{"compound": "gaseous TaCl4(NHEt)", "method": "PBE0-D3(BJ)", "molecular dipole [D]": 3.34, "E_HOMO [eV]": -8.21, "calculated HOMO-LUMO separation [eV]": 4.99, "zero-point vibrational energy [kJ mol⁻¹]": 231.4, "S°_298 [J/(mol K)]": 474, "harmonic frequency of the strongest IR band [cm⁻¹]": 361}
{"compound": "polar o-ZrO2 with 6.25% of the cations replaced by Sb and 1.56% of the O sites left vacant as compensation", "system": "stress-free, one quasi-random Zr30Sb2O63 cell, uniform polarization reversal with the polar and spacer layers swapping roles", "method": "GGA-PBEsol", "remark": "not checked against measurements", "polarization switching barrier [meV per formula unit]": 45.8, "E_reversed − E_initial (dopants fixed in place) [meV per formula unit]": 22.8, "half the switched polarization along c [μC cm⁻²]": 46.8}
{"compound": "R3m-phase InGaZnO4 doped on the Zn site at Ca/(Ca + Zn) = 25 at.% (3.1×10²¹ Ca atoms/cm³)", "system": "crystal with Ga and Zn in separate layers, periodic array of neutral dopants, at the undoped r2SCAN lattice, no spin-orbit coupling", "method": "TASK on r2SCAN geometries", "remark": "not checked against measurements", "impurity potential seen by electrons 2.69 eV from EC at a crystal momentum transfer of 1.12 Å⁻¹ (rms matrix element × V_cell) [eV Å³]": 33}
{"compound": "CHC adsorbed on Ir(111) with an O precoverage of 3.9 nm⁻²", "system": "1.03 nm² cell", "method": "RPBE//rev-vdW-DF2", "remark": "the same calculation in rev-vdW-DF2 missed its lab check on clean surfaces", "ΔE_form (ref. CH4(g) and H2(g)) [eV]": 3.61, "adsorption energy relative to that on the clean surface (positive = destabilized) [eV]": 0.40}
{"compound": "low-cristobalite SiO2 (101) facet terminated by single silanols at 4.9/nm²", "system": "C atom (in C6H19HfInN3O2; bonded to 3 H and N; 4.9 Å above the adsorbate-free surface's top heavy atom; one of 5 alike) of the adsorbed product of the step In-O-H* + Hf(NMe2)4 → In-O-Hf(NMe2)3* + HNMe2 (earlier: InMe3 binds at O-H and loses Me as CH4, then H2O replaces the grafted group's Me with OH, releasing CH4 (twice)), coverage 0.61 per nm²", "method": "HSE06 ΔSCF on r2SCAN+rVV10 geometries", "remark": "not checked against measurements; the product may have lower forms", "C 1s XPS chemical shift vs. C bonded to 3 H and one N in gaseous tetrakis(dimethylamido)hafnium [eV]": 0.86}
{"compound": "gaseous SeCl2", "system": "name: selenium dichloride", "method": "B2GP-PLYP-D3(BJ)//ωB97X-D3(BJ)", "AEA [eV]": 2.46}
{"compound": "Cl-terminated Si(100)-(2×1) (one Cl per dimer atom)", "system": "O atom (in CH2O2; bonded to H and C) of reacted HCOOH (inserted into a surface Si-Si bond), coverage 0.85 per nm²", "method": "HSE06 ΔSCF on r2SCAN+rVV10 geometries", "remark": "not checked against measurements; other products may be lower", "O 1s core-electron binding energy shift (ΔCEBE) relative to the O with bonded neighbours H and C in HCOOH vapour [eV]": -2.23}
{"compound": "aqueous conversion of [RuF(OH)3(H2O)2] (octahedral, triplet) to [RuF(OH)3(H2O)2] (octahedral, singlet)", "method": "ωB97M-V/SMD//B3LYP-D4 with no outer waters", "remark": "not checked against measurements", "change in standard Gibbs free energy at 25 °C [kJ mol⁻¹]": 30.3}